First-principles data

Task: estimate the r2SCAN+rVV10 result for NaSr2LaS4 [P2/m].
Answer: conduction-band density-of-states effective mass 0.74 m_e, 300 K effective density of conduction-band states NC 1.6e+19 per cm³, energy difference between the first and second conduction bands 1.57 eV, effective mass of holes 1.5 m_e, density-of-states mass md* for holes 3.0 m_e and effective DOS Nv (T = 300 K) 1.3e+20 per cm³

Q: What does r2SCAN+rVV10 give for Sr2GaAsSe5 [Cmc2_1]?
A: The conduction-band density-of-states effective mass is 0.96 m_e, the 300 K effective density of conduction-band states NC is 2.4e+19 per cm³, the energy difference between the first and second conduction bands is 0.00 eV, the effective mass of holes is 0.53 m_e, the density-of-states mass md* for holes is 1.5 m_e and the effective DOS Nv (T = 300 K) is 4.4e+19 per cm³.

Task: estimate the r2SCAN result for Rb3DyHo2O6 [C2/m].
Answer: conduction-band density-of-states effective mass 1.3 m_e, 300 K effective density of conduction-band states NC 3.7e+19 per cm³, energy difference between the first and second conduction bands 0.91 eV, effective mass of holes 2.3 m_e, density-of-states mass md* for holes 6.7 m_e and effective DOS Nv (T = 300 K) 4.3e+20 per cm³

Q: What does r2SCAN give for CsRb2EuF6 [C2/m]?
A: The conduction-band density-of-states effective mass is 24 m_e, the 300 K effective density of conduction-band states NC is 2.9e+21 per cm³, the E(next same-spin CB) − E(lowest CB) is 3.79 eV, the energy separation to the opposite-spin conduction band minimum is 3.73 eV, the density-of-states mass md* for holes is 33 m_e and the effective DOS Nv (T = 300 K) is 4.7e+21 per cm³.

Task: estimate the r2SCAN result for Cs3Ir2O6 [R-3].
Answer: conduction-band density-of-states effective mass 13 m_e, 300 K effective density of conduction-band states NC 1.2e+21 per cm³, E(next same-spin CB) − E(lowest CB) 0.00 eV, energy separation to the opposite-spin conduction band minimum 0.01 eV, effective mass of holes 1.8 m_e and density-of-states mass md* for holes 9.8 m_e

Q: What does r2SCAN+rVV10 give for K2PdAs2Se6 [P-3]?
A: The conduction-band density-of-states effective mass is 2.9 m_e, the 300 K effective density of conduction-band states NC is 1.2e+20 per cm³, the energy difference between the first and second conduction bands is 0.52 eV, the effective mass of holes is 1.5 m_e, the density-of-states mass md* for holes is 3.9 m_e and the effective DOS Nv (T = 300 K) is 1.9e+20 per cm³.

Q: What does r2SCAN give for Yb2TeO6 [P321]?
A: The conduction-band density-of-states effective mass is 23 m_e, the 300 K effective density of conduction-band states NC is 2.8e+21 per cm³, the E(next same-spin CB) − E(lowest CB) is 0.00 eV, the energy separation to the opposite-spin conduction band minimum is 2.80 eV, the effective mass of holes is 28 m_e and the density-of-states mass md* for holes is 11 m_e.

Q: What does r2SCAN give for AgSbOSe [P4/nmm]?
A: The conduction-band density-of-states effective mass is 0.20 m_e, the 300 K effective density of conduction-band states NC is 2.2e+18 per cm³, the energy difference between the first and second conduction bands is 0.21 eV, the effective mass of holes is 0.34 m_e, the density-of-states mass md* for holes is 1.4 m_e and the effective DOS Nv (T = 300 K) is 4.3e+19 per cm³.